DFT results

| Compound | Symmetry | System | Method | Remark | Result |
|---|---|---|---|---|---|
| CsW2S6 | Fd-3m | - | PBE | - | density of states within about 0.4 eV of the Fermi level 0.477 states/eV per atom |
| LiDyPd4 | F-43m | -1.5% biaxial strain in the (001) plane | PBEsol | doubtful: the cells may be in different spin or electronic states, so their differences needn't come from the stated change | magnetic moment 0.79 μB per atom |
| manganese(II) bromide (MnBr2) | C2/m | +1.6% (001) biaxial strain, out-of-plane dimension fixed | LDA | - | magnetic moment 0.00 μB per atom |
| MoTe4Br | - | nanosheet, uniaxial strain ε_yy = -1%, y in-plane and ⊥ shortest lattice vector | PBE | - | ionization energy 5.04 eV |